We ran DFT-PBEsol on the band of the O-H stretch of weakly hydrogen-bonded OH bonded to Si (the higher in wavenumber of 2 such; one mode per cell) at the reacting site after the step O-Ru(C5H5)* + H2O + H2O → O-Ru(OH)* + CpH + H2O (earlier: RuCp2 binds at O-H and loses Cp as CpH) on (101) surface of α-cristobalite SiO$_{2}$ with 4.9 Q³ silanols/nm² (1.6 nm² surface cell) (remark: such values missed their lab check in r2SCAN+rVV10; the product may have lower forms) and found that its harmonic wavenumber is 3547 cm-1.